Simulation summary

Compound; Case; Theory; Minimum non-bonding separation of adsorbate H from surface S [angstrom]
SiHMe3 adsorbed on a free monolayer of MoS2; coverage 0.72 per nm², intact; r²SCAN+rVV10; 2.97
acetylacetone (enol) adsorbed on a free monolayer of WS2; coverage 0.72 per nm², intact; r²SCAN+rVV10; 2.90